Computed values

NaBi2IrO6 (P2_1/c) was studied in r2SCAN shifted to the HSE06 gap, where its n∞ equals 2.89, its high-frequency dielectric constant ε∞ equals 8.38, its RI at 589 nm equals 2.16, its double refraction at long wavelengths equals 0.572, its birefringence at a wavelength of 589 nm equals 0.409 and its direct optical absorption onset E_onset at 1 μm⁻¹ equals 1.54 eV.
Within r2SCAN meta-GGA, Y6SiS5 (C2/m) is found to have a formation enthalpy of -2.09 eV/atom.
CsLuBeSe3 (Cmcm) was studied in r2SCAN+rVV10, where its CBM effective mass equals 0.53 m_0.
AuSn4As2 (P-1) was studied in r2SCAN+rVV10, where its 4s-projected electron count per As site in the occupied bands equals 1.7, its occupied As 4s band center relative to the Fermi level equals -10.98 eV, its 4p-projected electron count per As site in the occupied bands equals 3.5 and its occupied As 4p band center relative to the Fermi level equals -3.46 eV.
BaAu6Al2Sn2 (P-1) was studied in r2SCAN meta-GGA, where its average partial charge on barium by Bader partitioning equals 1.44 e, its average partial charge on gold by Bader partitioning equals -1.05 e, its average partial charge on aluminum by Bader partitioning equals 1.93 e and its average partial charge on tin by Bader partitioning equals 0.50 e.
C6H8B2O4 (P-1) was studied in r2SCAN+rVV10, where its 2p-projected electron count per O site in the occupied bands equals 4.9 and its band center ε_2p − E_VBM of occupied O states equals -4.67 eV.
Within r2SCAN meta-GGA, Np3Se4 (I-43d) is found to have an on-site magnetic moment m_Np of 3.91 μ_B and an on-site magnetic moment m_Se of -0.05 μ_B.
TiPd3Pt4 (I4/mmm) was studied in r2SCAN meta-GGA, where its lightness (L*) equals 86, its a* (CIELAB colour) equals 1, its b* equals 4 and its C*ab equals 4.
Within r2SCAN meta-GGA, La5PdGa4 (P4/mmm) is found to have a free-carrier plasma energy without interband screening of 3.14 eV, a lowest of the three principal unscreened plasma energies of 1.58 eV, a position of the lowest plasmon resonance of 11.18 eV, a negative of the ratio of the real to the imaginary part of the permittivity at 633 nm of 0.30, a percentage of solar radiation absorbed by an opaque slab of 37 % and a visible light transmittance of a 10 nm film of 21 %.
Within r2SCAN+U, CrAsO4 (chromium arsenate) (Imma) is found to have a magnetization M of 0.17 μB/atom.
Within r2SCAN meta-GGA, TlZnRuF6 (Imma) is found to have an average partial charge on thallium by Bader partitioning of 0.92 e, an average partial charge on zinc by Bader partitioning of 1.54 e, an average partial charge on ruthenium by Bader partitioning of 1.81 e and an average partial charge on fluorine by Bader partitioning of -0.71 e.
Within r2SCAN meta-GGA, Ca5N2S2 (C2/m) is found to have an electron effective mass for density of states calculations of 0.41 m_0, an effective density of states in the conduction band at 300 K of 6.6e+18 per cm³, an energy difference between the first and second conduction bands of 0.91 eV, a hole effective mass mh* of 2.2 m_0, a hole DOS mass mdh of 2.4 m_0 and an effective density of states in the valence band at 300 K of 9.6e+19 per cm³.